Simulation summary

Pt(111)/LiAlO2(100) (γ-LiAlO2 type) interface by r²SCAN+rVV10 (remark: this method failed a lab check: a work of adhesion's change between two substrates) -> work of separation 1.07 J/m^2, W_adh (upper limit 2 × metal surface energy) 1.07 J/m^2
O8Sr2Zr3 in C2/m, monoclinic, substitutional Nb on the Zr site (Nb_Zr), site 4h at 0 0.26 0.5 by r²SCAN with HSE06 band edges (remark: further charges may be stable) -> classical barrier ΔEb for non-radiative hole capture in the 0 charge state 2.05 eV
platinum(IV) selenide (PtSe2) in P-3m1, trigonal, on the r2SCAN structure by G₀W₀@r²SCAN, plus r²SCAN's shift by spin-orbit coupling -> computed Eg 0.8 eV; vs lab value: PtSe2 (1T, P-3m1): band gap 0.62 eV (film, bilayer, scanning tunneling spectroscopy)
BIrLa in Cmce, orthorhombic by DFT (r2SCAN) -> abs(CQ) for Ir 841 MHz, max. NQR freq. (Ir) 483 MHz
GeMgO6Te in P-31c, trigonal, substitutional Co on the Mg site (Co_Mg) by r²SCAN with HSE06 band edges -> number of unpaired electrons per defect of charge +3 2
Ir2LaO6 in P-31m, trigonal by r²SCAN+SOC -> O orbital magnetic moment (spin quantization axis along c) 0.024 Bohr magnetons, O orbital magnetic moment (spin quantization axis along [1 −1 0]) 0.028 Bohr magnetons
Bi4Se3Te3 in R3m, rhombohedral, conduction electrons by HSE06+SOC -> (PF/τ)_max (600 K, abs(S) ≥ 100 μV/K) 4.7 ×10¹⁰ W/(m K² s), (PF/τ)_max (900 K, abs(S) ≥ 100 μV/K) 11 ×10¹⁰ W/(m K² s)
La5O2NS4 in C2/m, S vacancy, site 4i at 0.34 0 0.76, in the growth that favours it most by r²SCAN with HSE06 band edges (remark: further charges may be stable) -> defect formation energy at the valence band maximum (q = +1) -0.77 eV